Simulation summary

HSE06+SOC predicts that electron transport in trizinc diantimonide (Zn3Sb2) (space group C2/m, monoclinic) has a Seebeck coefficient at 600 K (doping 1e+18 per cm³) of -49 μV/K, a Seebeck coefficient at 600 K (doping 1e+19 per cm³) of -85 μV/K and a Seebeck coefficient at 600 K (doping 1e+20 per cm³) of -51 μV/K.

PBEsol+U gives double perovskite Ba2CoWO6 a static dielectric constant of 23.8. Experimentally, Ba(Co0.5W0.5)O3 (alloy, Fm-3m) has a static permittivity of 19 (ceramic, at microwave frequency).

r2SCAN+rVV10 predicts that Rb2NpO2Br4 (space group C2/m) has a net magnetic moment of 0.00 μB/atom.

r2SCAN+rVV10 predicts that monoclinic indium(II) selenide (600 K) has a cubic forces at classical thermal displacements percent of harmonic of 26, a four phonon percent of heat carrying phonons scattering of 18 and a tunnelling percent of conductivity of 4.